Calculated properties

rev-vdW-DF2 run on SiH2Cl* on Si-terminated NiSi2(111) (remark: this method missed its lab check) finished: formation energy E_f with respect to gaseous SiH4, HCl and H2 = -1.52 eV
rev-vdW-DF2 run on MoBr adsorbed on the silicon-terminated (112) face of tetragonal MoSi2 already carrying 7.3 silicon adatoms per square nanometer, 1.24 nm² cell (remark: this method missed its lab check on clean surfaces; the search may have missed a lower arrangement of the layer) finished: energy of formation from Mo(s), HBr(g) and H2(g) = -1.54 eV, change in E_ads with respect to the pristine surface (positive = less strongly bound) = 0.01 eV
HSE06 (relaxed in HSE06) run on substitutional N at the O site in a-InGaZnO with In:Ga:Zn = 1:1:4, at an O site originally bonded to Ga at 1.84 Å, Ga at 1.88 Å, Zn at 2.02 Å, Zn at 2.25 Å, Fermi level at the conduction band minimum, against ½N2 and ½O2 (remark: a learned potential made the glass; not checked against measurements, and a related check on crystals missed; one site in one model; includes a lasting rearrangement of the glass) finished: energy of formation for charge state -1 = 3.62 eV
HSE run on fluorine interstitial (F_i) in amorphous In-Ga oxide with In:Ga = 1:2, at a site where it rests at charge -1 as a fluoride ion, with F bonded to Ga at 2.00 Å, In at 2.17 Å, Fermi level at the conduction band minimum, against ½F2 (remark: a learned potential made the glass; not checked against measurements; one site in one model) finished: energy of formation for charge state -1 = -2.88 eV
optB88-vdW//rev-vdW-DF2 run on BBB on the Al/Co-terminated (110) surface of CoAl (remark: the same calculation in rev-vdW-DF2 missed its lab check) finished: formation energy w.r.t. BH3(g) + H2(g) = -2.31 eV
RPBE//rev-vdW-DF2 run on Al-terminated RuAl(100) with an adsorbed O atom (remark: the same calculation in rev-vdW-DF2 missed its lab check) finished: formation energy w.r.t. H2O(g) + H2(g) = -0.82 eV
HISS run on interstitial C near the interface of SiO2 on the polar faces of 4H-SiC, 0.9 Å into the amorphous SiO2 from interface 2, the C face, (000-1), of 4H-SiC against SiO2, bonded to 2 O + 1 Si at charge +1, bonded to 2 O + 2 Si at charge -2, Fermi level at the VBM of 4H-SiC, against graphite (remark: one site in one model; includes a wider rearrangement of the stack; the defect moves or rebonds away from this site; not converged with the cell's size; not checked against measurements) finished: formation energy for a defect charge of -2 = 10.51 eV
rev-vdW-DF2 run on Ir(CO) on the Al/Ir-terminated (110) surface of IrAl (remark: this method missed its lab check) finished: formation energy referenced to solid Ir and gas-phase CH4, H2O and H2 = 2.11 eV
HSE run on substitutional N at the O site in a-InGaZnO with In:Ga:Zn = 1:1:2, at an O site originally bonded to Ga at 1.80 Å, Ga at 1.88 Å, Zn at 1.96 Å, Fermi level at the conduction band minimum, against ½N2 and ½O2 (remark: a learned potential made the glass; not checked against measurements, and a related check on crystals missed; a single hole may be bound too weakly; one site in one model) finished: energy of formation for charge state 0 = 4.36 eV
HSE run on O vacancy near the amorphous Al2O3/amorphous SiO2 interface, 5.9 Å into the amorphous SiO2 from interface 1, at a site bonded to 2 Si, Fermi level at the VBM of amorphous Al2O3, against O2 molecules (remark: one site in one model; not converged with the cell's size; not checked against measurements) finished: formation energy for a defect charge of +2 = 1.55 eV, formation energy for a defect charge of +1 = 3.91 eV, formation energy for a defect charge of -1 = 11.88 eV, formation energy for a defect charge of -2 = 17.96 eV
optB88-vdW//rev-vdW-DF2 run on cyclo[C(CH3)(SiI2)CHCHCHCH] adsorbed on Sc/Si-terminated ScSi(010) (axes c < a < b) (remark: the same calculation in rev-vdW-DF2 missed its lab check; a pose with a barely broken bond is lower; some starts fell apart, so it may be short-lived) finished: formation energy w.r.t. CH4(g) + SiH4(g) + HI(g) + H2(g) = 2.72 eV
rev-vdW-DF2 run on BBB adsorbed on Mo(321) (remark: this method missed its lab check) finished: formation energy w.r.t. BH3(g) + H2(g) = -4.79 eV